{"compound": "aqueous-phase conversion of [Co(C₃H₂O₄)(H₂O)₄]⁺ to [Co(C₃H₂O₄)(OH)(H₂O)₃] with release of H⁺", "system": "ligand, in any protonation state: malonate", "method": "ωB97M-V/SMD//B3LYP-D4 with no outer waters and a literature proton hydration energy", "remark": "this method missed its lab check; the method's mean absolute error on like measurements is 4.1 log units", "−log₁₀ Ka (T = 25 °C)": 0.8, "standard Gibbs free energy of reaction at 25 °C [kJ mol⁻¹]": 4.4}
{"compound": "Si dangling bond (back-bonded to two Ge and one Si) near the HfO₂/SiO₂/Si₀.₇₅Ge₀.₂₅(001) interface with Si₀.₇₅Ge₀.₂₅ strained to Si", "system": "0.6 Å into the Si0.75Ge0.25 from interface 4, the lower (001) face of Si0.75Ge0.25 against SiO2, total charge +1, reaction: Si-H → H in one of that atom's back bonds", "method": "hybrid DFT (HSE06)", "remark": "one path at one site in one model; a carrier stays in the bands, so the reacting atoms have another charge; this method missed its lab check", "energy barrier from the initial state to the transition state [eV]": 1.56, "reverse activation energy [eV]": 0.24, "energy change of the reaction (products minus reactants) [eV]": 1.32}
{"compound": "thulium-doped Hf₀.₅Zr₀.₅O₂ in the polar Pca2_1 phase, Tm on 12.5% of cation sites with compensating V_O on 3.12% of O sites", "system": "fully relaxed, one Hf₁₄Zr₁₄Tm₄O₆₂ special quasirandom structure (SQS), single-domain, x_1 along the long axis and x_3 along P, with P referenced to fluorite", "method": "DFT-LDA", "remark": "not checked against measurements", "stiffness matrix element C11 [GPa]": 355, "stiffness matrix element C22 [GPa]": 397, "stiffness matrix element C33 [GPa]": 399, "stiffness matrix element C23 [GPa]": 143, "stiffness matrix element C13 [GPa]": 133, "stiffness matrix element C12 [GPa]": 161}
{"compound": "hexagonal La₂O₃", "space_group": "P3̄m1", "system": "Co substitutional on La (Co_La), total spin moment of 5 μB in the +1 charge state and 4 μB in the 0 charge state", "method": "HISS", "remark": "such values missed their lab check", "emission FWHM at 0 K for electron capture in charge state +1 [eV]": 0.53}
{"compound": "amorphous Al₂O₃/amorphous InGaZn₄O₇ heterostructure", "system": "O atom (bonded to 2 Al at 1.78 to 1.92 Å and 2 Zn at 2.02 to 2.15 Å; 2.7 Å from the defect's centre; 0.2 Å into the amorphous Al2O3 from the interface) at an O vacancy with added F (charge +1; 2.1 Å into the amorphous Al2O3 from the interface) in a stack", "method": "PBEsol ΔSCF on HSE06 geometries", "remark": "atoms' shifts narrowly missed their lab check; one small model of the interface", "O 1s chemical shift from the average binding energy in the bulk-like region of the amorphous Al₂O₃ in the absence of the defect [eV]": 0.25, "initial-state term of the O 1s XPS chemical shift, measured from the mean peak position within the amorphous Al₂O₃ layer of the model without the defect [eV]": 0.78, "final-state relaxation component of the oxygen 1s photoemission shift from the average line inside the amorphous Al₂O₃ before the defect is introduced [eV]": -0.53}
{"compound": "Si0.5Ge0.5(100)-(2×1), with one H on each dimer atom", "system": "recoil ejection of H from the surface, kick 50° from the outward normal at a random open azimuth to the H atom, which has 1 H-Ge bond to the surface and is outermost, 1.22 nm² cell at 0 K, one trajectory after a recoil of 4.046 eV", "method": "r2SCAN molecular dynamics", "sphere-integrated magnetic moment on the H after 3.5 fs [μB]": 0.00, "sphere-integrated magnetic moment on the H after 10.19 fs [μB]": 0.34, "sphere-integrated magnetic moment on the H after 22.13 fs [μB]": 0.37, "sphere-integrated magnetic moment on the H after 38.02 fs [μB]": 0.38, "sphere-integrated magnetic moment on the H after 56.94 fs [μB]": 0.38}
{"compound": "amorphous InGaZnO4 with 6.9 OH per nm²", "system": "band of the W-O stretch of OH bonded to Ga and W (mixed with the bend of OH bonded to Ga and In; one mode per cell) at the reacting site before the step O-H* + O-WF5* → (O)2WF4* + HF (earlier: WF6 binds at O-H and loses F as HF), 1.2 nm² cell", "method": "rev-vdW-DF2", "remark": "such values missed their lab check in r2SCAN+rVV10; one small patch, and a learned potential made the glass", "harmonic frequency [cm⁻¹]": 470}
{"compound": "CH3O adsorbed on Mo(321) precovered with 6.3 Br per nm²", "system": "1.11 nm² cell", "method": "r2SCAN+rVV10//rev-vdW-DF2", "remark": "the same calculation in rev-vdW-DF2 missed its lab check on clean surfaces", "ΔEf (vs. CH₄(g), H₂O(g), H₂(g)) [eV]": -0.37, "ΔE_ads relative to the clean surface (positive = weaker adsorption) [eV]": 0.51}
{"compound": "ZrO₂ in the polar orthorhombic (Pca2₁) phase with anion-site C (1.56%) and compensating vacancies on 1.56% of the O sites", "system": "zero stress, Zr₃₂CO₆₂ supercell, single domain, axis 1 ∥ long axis, axis 3 ∥ P (fluorite reference)", "method": "r2SCAN+rVV10", "remark": "not checked against measurements", "stiffness matrix element C11 [GPa]": 360, "stiffness matrix element C22 [GPa]": 402, "stiffness matrix element C33 [GPa]": 399, "stiffness matrix element C23 [GPa]": 136, "stiffness matrix element C13 [GPa]": 114, "stiffness matrix element C12 [GPa]": 144}
{"compound": "GeS₂ glass", "system": "reaction Ge-S + NH3 → Ge-NH2 + H-S of one molecule with one Ge-S bond, for cleavage of one 2.15 Å bond selected for a low transition-state energy, where the attacked Ge has 3 S neighbors and the departing S has 2 Ge neighbors, with an Ge–S–Ge angle of 105°", "method": "PBE0-D3(BJ) on r2SCAN+rVV10 geometries", "remark": "a learned potential made the glass", "theoretical Γ-point band gap of the cell before the molecule is introduced [eV]": 2.79, "theoretical zone-centre energy gap of the cell before the neighbouring molecule reacts [eV]": 3.15, "theoretical zone-centre energy gap of the cell at the product geometry [eV]": 3.54}
{"compound": "beta-Ga₂O₃", "system": "Li substitutional on Ga (Li_Ga), charge 0, spin 1, on the Ga site with 4 O at a mean 1.84 Å, about C1 symmetry, nucleus: Ga with 6 O at 1.93 to 2.06 Å, 2.02 Å from the atom with the most spin, mean of 2 alike", "method": "hybrid DFT (HSE06)", "remark": "the isotropic part lacks core polarization", "Fermi contact term for ⁶⁹Ga [MHz]": -32.5, "b(⁶⁹Ga) (axial hf term, A∥ = a + 2b) [MHz]": -0.40}
{"compound": "substitutional C at the Si site near the interface between SiO₂ and the polar faces of 4H-SiC", "system": "5.2 Å into amorphous SiO₂ from interface 2 (C face, (0001̄), of 4H-SiC), site bonded to 4 O", "method": "hybrid DFT (HSE06)", "remark": "one site in one model; this method missed its lab check", "effective correlation energy U (negative for negative-U behavior), charge state 0 [eV]": 5.67}
{"compound": "a-In-Ga-O (cation ratio In:Ga = 2:1)", "system": "O atom (bonded to 1 In and 2 Ga; 2.76 Å from the defect) at an O vacancy holding one H (charge +1; as H on metal; the missing O was bonded to 2 In and 1 Ga; nearest metals Ga at 1.9 Å, In at 2.1 Å, In at 2.7 Å, In at 3.3 Å and In at 3.5 Å)", "method": "HSE06 on r2SCAN geometries", "remark": "such values missed their lab check; a learned potential made the glass", "¹⁷O QCC (C_Q) [MHz]": 6.03}
{"compound": "a-Ga-Zn-O (cation ratio Ga:Zn = 1:1)", "system": "Zn atom (bonded to 4 O; 3.99 Å from the defect) at an O vacancy (charge 0; the missing O was bonded to 2 Ga and 1 Zn; nearest metals Ga at 1.5 Å, Ga at 1.7 Å, Zn at 2.5 Å, Ga at 3.5 Å and Ga at 3.8 Å)", "method": "HSE06 on r2SCAN geometries", "remark": "such values missed their lab check; a learned potential made the glass", "QCC C_Q for Zn-67 [MHz]": 17.8}
{"compound": "Al2 Sc1", "space_group": "Fd3̄m", "system": "suspended (111)-oriented film, 2.4 nm in thickness,, 21 atomic planes, both surfaces ending in Al 1.64 Å above the adjacent Sc plane as cut", "method": "RPBE on rescaled r2SCAN geometries", "remark": "not checked against measurements", "formation energy per atom relative to the bulk compound at 0 K (chemical potential of excess atoms taken from aluminum metal) [eV atom⁻¹]": 0.079, "surface energy per nominal area at 0 K (excess atoms referenced to Al metal) [J/m2]": 0.83}
{"compound": "rearranged form of amorphous SiO2 with free OH, then modified (added HF: 5.5 per nm²)", "system": "recoil ejection of HF from the surface, kick along the outward normal to the group HF as a whole, which has no covalent bonds to the surface and whose F lies 2.78 Å below the highest atom, 1.45 nm² cell at 0 K", "method": "r2SCAN molecular dynamics", "remark": "not checked against measurements; may be off, as the trajectory didn't conserve energy well; a learned potential made the glass; the threshold for a recoil of one of its atoms alone could be quite different", "threshold energy for recoil ejection [eV]": 1.09, "threshold recoil energy normalized to the frozen-atom removal energy": 1.45}
{"compound": "the reaction (CH3)2NNH2* → N(CH3)2* + NH2* on Ru(0001) precovered with 5.9 Cl per nm²", "system": "1.02 nm² cell", "method": "harmonic transition-state theory on optB88-vdW//rev-vdW-DF2", "remark": "the same calculation in rev-vdW-DF2 missed its lab check on clean surfaces' barriers; may be too fast, as any rise to the separated fragments isn't counted", "log10(kf/s⁻¹) at 200 °C": 6.6, "log10(kf/s⁻¹) at 300 °C": 7.6, "log10(kf/s⁻¹) at 400 °C": 8.3}
{"compound": "rutile TiO₂", "space_group": "P4₂/mnm", "system": "vanadium substitutional on Ti, charge -1, spin 1, about D2h symmetry, nucleus: Ti with 6 O at 1.92 to 2.02 Å, 3.54 Å from the atom with the most spin, mean of 4 alike", "method": "DD-PBE0 on HSE06 geometries", "Voronoi spin population of the atom [electrons]": 0.019}
{"compound": "Zn diffusion in the Cu bulk", "method": "DFT (PBEsol)", "remark": "the same calculation in r2SCAN missed its lab check", "ΔE_sub of Zn relative to the most stable Zn state there [eV]": 0.00, "energy of the Zn–vacancy complex on Cu sites above the most stable Zn configuration there [eV]": 1.18}
{"compound": "amorphous oxide with a metal composition of In:Ga:Zn = 1:2:1", "system": "O atom (bonded to 1 In, 1 Ga and 1 Zn at 1.88 to 2.15 Å), pristine structure from quench run 7", "method": "LAK on r2SCAN geometries", "remark": "such values missed their lab check; a learned potential made the glass; the sign means little, as η is near 1", "¹⁷O QCC (C_Q) [MHz]": -3.79}
{"compound": "Ni on 1L 1T-SnS₂ (one adsorbed atom)", "method": "r2SCAN+rVV10", "remark": "may depend on the cell and k-mesh", "nearest-neighbour distance to S at the saddle point for the most facile hop [Å]": 2.18, "elevation above the unadsorbed surface's outermost atom at the activated state of the easiest hop [Å]": 0.77, "Bader charge at the transition state of the lowest-barrier hop [e]": 0.50, "absolute Hirshfeld spin moment of the adatom at the saddle point of the easiest hop [μB]": 0.65}
{"compound": "m-HfO₂(1̄11) fluorinated to 18.3 F atoms/nm²", "system": "recoil ejection of O from the surface, PKA: O with 4 O–Hf bonds to the surface, depth from topmost atom: 2.94 Å, E_PKA = 18.95 eV, direction: outward normal, cell: 1.31 nm², temperature: 0 K, one trajectory", "method": "r2SCAN molecular dynamics", "displacement of O along the outward surface normal after 3.61 fs [Å]": 0.54, "displacement of O along the outward surface normal after 7.53 fs [Å]": 1.07, "displacement of O along the outward surface normal after 11.42 fs [Å]": 1.51, "displacement of O along the outward surface normal after 17.45 fs [Å]": 2.02, "displacement of O along the outward surface normal after 24.92 fs [Å]": 2.50, "displacement of O along the outward surface normal after 35.44 fs [Å]": 3.02}
{"compound": "Si(100)-(2×1), with one H on each dimer atom", "system": "etch step (*Si)SiCl3 + Cl(g) → *Si• + SiCl4(g) (Cl• breaking the last Si-Si back bond; once the site has reacted with 2 HCl), 1.18 nm² cell", "method": "HSE06-D3(BJ)//r2SCAN+rVV10 with a CCSD(T) cluster correction", "remark": "not checked against measurements; without the halogen atom's spin-orbit coupling", "pre-reaction adsorption energy, negative for a bound state [eV]": -0.10}
{"compound": "amorphous oxide with a metal composition of In:Ga:Zn = 10:1:1", "system": "O atom (neighbours In at 2.04 Å (which has 5 O), In at 2.11 Å (5 O), In at 2.14 Å (5 O); 2.62 Å from the defect) at an O vacancy (charge +2; the missing O was bonded to 4 In; nearest metals In at 2.1 Å, In at 2.4 Å, In at 2.4 Å, In at 2.7 Å and In at 3.6 Å)", "method": "LAK ΔSCF on r2SCAN geometries", "remark": "not checked against measurements; a learned potential made the glass; without the cell's charged background, about 0.2 eV higher per unit of positive charge", "ΔBE(O 1s) relative to the O mean in the defect-free film [eV]": -0.20}